First-principles data

As measured, SnO (P4/nmm) has a smallest direct gap of 2.27 eV. At the rev-vdW-DF2 level, SnO (space group Pmn21) (remark: doubtful: it relaxed to a cell whose proportions differ from the given one's by over 8%) shows a computed E_g (direct) of 2.100 eV.

At the SevenNet-0 (machine-learned potential) level, LiCd2InS4 (space group I-42m) shows a cell volume per atom of 25 Å3/atom.

According to MACE-MPA-0 (machine-learned potential), SrCaAuP (space group F-43m) has a cell volume per atom of 25 Å3/atom.

At the LDA level, RuCu2Ti (space group F-43m) shows a DOS within ~0.2 eV of E_F of 0.317 states/eV per atom and a mean magnitude of the group velocity on the Fermi surface of 3.546 10⁵ m/s.